PBEsol ΔSCF on r2SCAN+rVV10 geometries gives a surface Ti atom (bonded to 4 O, and to S of the adsorbate; 1.5 Å below the adsorbate-free surface's top heavy atom) beside the adsorbed product of the step OH* + H2S → SH* + H2O on hydroxylated anatase TiO2(001), with 4.7 terminal OH per nm² (coverage 0.78 per nm²) (remark: its lab check passed, but had no case like this; the real surface's full reconstruction is left out; the product may have lower forms; less sure for a transition metal in a compound) a core-level Ti 2p3/2 binding-energy shift (relative to the substrate's own line) of -0.42 eV.

PBEsol ΔSCF on r2SCAN+rVV10 geometries predicts that a surface Ti atom (bonded to 5 N, and to Si of the adsorbate; level with the adsorbate-free surface's top heavy atom) beside the adsorbed product of the step SiH(NMe2)3 → SiH(NMe2)2* + NMe2* on clean TiN(100) (θ = 0.86 nm⁻²) (remark: its lab check passed, but had no case like this; the program warned about the relaxation's electronic state; the product may have lower forms) has a core-level Ti 2p3/2 binding-energy shift (relative to the substrate's own line) of -0.04 eV.